Simulation summary

Calculations on the reaction C8H11O2Si* + H2 → C8H12O2Si + H* at a full inhibitor layer of trimethoxy(phenyl)silane (bound by SiPh(OMe)3 + H* → SiC8H11O2* + CH4O; 2.1 per nm²) on amorphous SiO$_{2}$ surface bearing 4.1 OH groups per nm² (simulation cell cross-section 1.45 nm²) with r²SCAN+rVV10 (remark: one patch of a glass that a learned potential made; the slab has a lower form) yield a Si–H separation at the saddle point for the bond that forms of 1.68 angstrom, a H–O separation at the saddle point for the bond that forms of 1.12 angstrom, an interatomic H–H distance at the TS for a bond that breaks of 1.14 angstrom, a Si–O separation at the saddle point for the bond that breaks of 1.93 angstrom, a TS imaginary frequency (lower bound) of 968 cm^-1 and a ΔZPE‡ relative to the separated reactants of 0.12 eV.